With WC, we obtain for F18 Ga3 Nb2 V1 (space group P-1) (remark: doubtful: it includes the strain energy of another functional's geometry) an enthalpy of mixing ΔH_mix from the R-3 end members NbGaF6 and VGaF6 of 59.20 meV/atom.